Formula	Space group	Case	observed	Method	Remark	Result
(112)-oriented orthorhombic Sc$_5$Ga$_2$Sb surface	Cmcm	-	-	r²SCAN+rVV10	-	WF 3.78 eV
Se	R-3	-	-	DD-r²SCANH with spin-orbit coupling	-	offset of the lowest direct gap above the band gap computed with DD-r²SCANH 0.22 eV
(010)-oriented monoclinic Al$_5$Sb$_3$Te$_3$ surface	Cm	slab: large	-	the study of adsorption in HSE06+D4 (starting from r²SCAN+rVV10's structures)	-	energy change on hydrogen adsorption using the HSE06 hybrid functional with Grimme's D4 dispersion 0.42 eV
rhombohedral Ti$_3$PtN	R$\bar{3}$c	-	-	r2SCAN	-	ΔE_F* (r2SCAN) -2.72 eV
hexagonal GdMg$_2$Cu$_9$	P6$_3$/mmc	-	-	r2SCAN	-	elastic shear modulus 46 GPa; E 122 GPa
orthorhombic RbLuZnSe$_3$	Cmcm	-	-	r2SCAN	-	elastic shear modulus 17 GPa; E 42 GPa
orthorhombic La$_2$Pd$_3$Sn$_5$	Ibam	-	-	r2SCAN	-	formation energy from the elements -0.79 eV atom⁻¹
Ag15CuCd8Si8S32	P1	(01-1) surface	-	r2SCAN	-	surface formation energy 0.28 J m⁻²
rhombohedral MnFe$_{53}$	R32	-	-	r2SCAN	-	calculated density 7.56 g/cm³; signed distance to the hull of all other phases (positive above) 149 meV per atom; cohesive energy 4.49 eV atom⁻¹; N(E$_F$) 0.66 per eV per atom
monoclinic GeNbSe$_6$	C2/m	-	-	r²SCAN+rVV10	-	calculated density 5.72 g/cm³; signed distance to the hull of all other phases (positive above) 112 meV per atom; cohesive energy 3.78 eV atom⁻¹; N(E$_F$) 0.19 per eV per atom
CaPr2Te4	P2/m	-	-	r²SCAN+rVV10	-	V/N 36.7 Å³ per atom
(100)-oriented tetragonal Mn$_2$Pd$_7$Sn$_3$ surface	I4/mmm	-	-	r2SCAN	-	surface formation energy 1.16 J m⁻²
zinc-blende GaAs	F$\bar{4}$3m	-	band gap = 1.5 eV (300 K)	HSE06	-	theoretical electronic band gap 1.28 eV
Zn3TeSe2	Cc	interstitial F	-	r²SCAN+rVV10, against HSE06's band edges	-	position of the defect's donor level below E$_{CBM}$ 1.83 eV; E$_A$ − E$_V$ 0.45 eV; depth of the defect's deepest level from the nearer band edge 0.45 eV
trigonal Zr$_6$CO$_2$	P$\bar{3}$1m	-	-	r²SCAN+rVV10	-	calculated density 6.76 g/cm³; signed distance to the hull of all other phases (positive above) 71 meV per atom; cohesive energy 7.03 eV atom⁻¹; N(E$_F$) 0.82 per eV per atom
monoclinic (NSeS)(NS$_2$)$_7$(AsF$_6$)$_8$	Cm	-	-	HSE06	-	theoretical band gap in the presence of spin-orbit coupling 2.87 eV
LuFe6Sn6	P6/mmm	-	-	PBEsol	-	formation energy from the elements -0.13 eV atom⁻¹
Hf3SiO8	I-42m	-	-	r²SCAN+rVV10	-	surface energy weighted by Wulff facet area fractions 1.86 J m⁻²; surface area fraction of the dominant form on the equilibrium crystal shape 28 %; equilibrium crystal shape (ECS) flatness 1.07; elongation of the equilibrium crystal habit 1; Wadell sphericity of the Wulff polyhedron 0.955; ΔE$_f$ (5 nm particle) -3.485 eV atom⁻¹
orthorhombic TlCdI$_3$	Pnma	-	-	r²SCAN+rVV10	-	conduction-band density of states effective mass 1.48 m0; DOS effective mass m$_d$* for holes 1.63 m0; closest approach in energy of the next band to the lowest conduction band in the vicinity of the CBM 0.00 eV; electron effective mass in the lightest direction 0.32 m0; largest principal value of the conduction-band effective mass tensor 1.48 m0; absolute CBM offset between spin channels 0.00 eV
Pu2Ir3Ga	R-3m	-	-	r2SCAN	the magnetic order is undecided	max. atomic moment 4.78 μB; J$_s$ 1.07 T; magnitude of the spin polarization at the Fermi level 75 %
monoclinic Ga$_8$Ge$_3$SbBr$_{32}$	C2/m	-	-	rev-vdW-DF2	the magnetic order is undecided	max. atomic moment 0.37 μB; J$_s$ 0.01 T
orthorhombic Hf$_3$GaC	Cmcm	interstitial F atom ($\mathrm{F_{i}}$)	-	r2SCAN	-	binding energy of a single interstitial F atom 3.41 eV; relaxation volume Ω$_{rel}$ of an interstitial fluorine atom 6.7 Å^3; change in total magnetic moment of the cell on adding one F atom 0.00 μB
(130)-oriented orthorhombic HfIrCu surface	Cmcm	-	-	BEEF-vdW, on RPBE's structures	-	ΔE$_{ads}$ of H* (DFT, BEEF-vdW) -0.48 eV
(02$\bar{3}$)-oriented triclinic La$_8$Sc$_7$SbO$_{24}$ surface	P$\bar{1}$	-	-	r2SCAN	-	surface formation energy 1.02 J m⁻²